First-principles data

| Crystal | Space group | System | Method | Remark | Result |
|---|---|---|---|---|---|
| TiZrBa$_2$N$_4$ | P4mm | - | r²SCAN | - | Ba root mean square displacement (1D RMSD) at 0 K 0.038 Å; Zr root mean square displacement (1D RMSD) at 0 K 0.032 Å; Ti root mean square displacement (1D RMSD) at 0 K 0.038 Å; N root mean square displacement (1D RMSD) at 0 K 0.060 Å |
| BaPt2P3 | P21/c | electrons | HSE06+SOC | - | 600 K Seebeck coefficient when doped to 1e+18 carriers per cubic centimeter -173 μV K⁻¹; 600 K Seebeck coefficient when doped to 1e+19 carriers per cubic centimeter -431 μV K⁻¹; 600 K Seebeck coefficient when doped to 1e+20 carriers per cubic centimeter -255 μV K⁻¹; 600 K Seebeck coefficient when doped to 1e+21 carriers per cubic centimeter -88 μV K⁻¹ |
| chalcopyrite NaPN2 | I-42d | electrons | HSE06+SOC | - | maximum PF/τ at 300 K 4.0 ×10¹⁰ W/(m K² s); maximum PF/τ at 600 K 11 ×10¹⁰ W/(m K² s); maximum PF/τ at 900 K 21 ×10¹⁰ W/(m K² s) |
| D03 Mg$_3$La | - | - | r²SCAN | - | phonon energy at which the cumulative resistivity at 77 K reaches 50% of its total 9.1 meV |
| VGaO$_4$ | Pnc2 | - | r²SCAN | - | max. thickness-shear k² 72.9 %; maximum effective transverse piezoelectric coefficient e$_{31}$,f 7.37 C/m2; largest energy harvesting figure of merit e$_{31}$,f²/ε 114 GPa |
| TmPS | Pnma | - | r²SCAN | - | rms displacement of S along the a axis at 298 K 0.071 Å; RMS atomic displacement (S, b axis, 298 K) 0.070 Å; square root of the c-axis mean-square displacement (MSD) of S at 298 K 0.076 Å |
| ZnCu$_2$SiSeS$_3$ | Cm | calculated at 300 K | r²SCAN | - | cubic-to-harmonic force ratio in percent at classical thermal displacements 20; percent of heat-carrying phonon scattering due to four-phonon processes 13; off-diagonal contribution to lattice thermal conductivity in percent 2 |
| PtFeSr$_4$O$_8$ | Cmmm | calculated at 300 K | r2SCAN+U | - | intragranular κ$_{lat}$ along the a axis (grain size 100 nm) 2.4 W/(m·K); b-axis κ$_{ph}$ within one 100 nm crystallite 2.2 W/(m·K); κ$_L$ along c in a single 100 nm grain 2.4 W/(m·K) |
| Ti$_2$Y$_2$O$_5$Se$_2$ | I4/mmm | mobile electrons | r2SCAN+SOC | The undoped crystal's own electrons and holes change the coefficient by 10 μV/K or more up to 10¹⁹ per cm³ at 600 K and up to 10²⁰ at 900 K, and the second set's often at heavier doping and lower temperature too. Those values hang on the gap, and on giving electrons and holes the same relaxation time. r2SCAN usually makes a gap too narrow. HSE06 gives these bands a gap of 1.13 eV | 300 K Seebeck coefficient when doped to 1e+18 carriers per cubic centimeter -565 μV K⁻¹; 300 K Seebeck coefficient when doped to 1e+19 carriers per cubic centimeter -368 μV K⁻¹; 300 K Seebeck coefficient when doped to 1e+20 carriers per cubic centimeter -175 μV K⁻¹; 300 K Seebeck coefficient when doped to 1e+21 carriers per cubic centimeter -31 μV K⁻¹ |
| MgCd3Te4 | Amm2 | - | HSE06+SOC | - | σ/τ at zero doping and T = 900 K 0.00016 ×10¹⁸ per Ω m s |
| Lu15ScO24 | C2 | - | r²SCAN | - | mean onsite force constant of the lutetium atoms 262 N/m; mean onsite force constant of the scandium atoms 229 N/m; mean onsite force constant of the oxygen atoms 183 N/m |
| AlAsO4 | P3121 | - | r²SCAN | - | strongest IR peak position 918 cm^-1; infrared intensity I$_{IR}$ of the strongest IR-active phonon 1458 km/mol; total integrated IR intensity 3705 km/mol; highest polar LO phonon frequency 1043 cm^-1 |